When MgZrSb₂O₈ in Immm, #71 (temperature: 300, grain: 20) is calculated with DFT-HSE06, the c-axis lattice thermal conductivity at 300 K from the Boltzmann transport equation with HSE06 is 26.62 W m-1 K-1.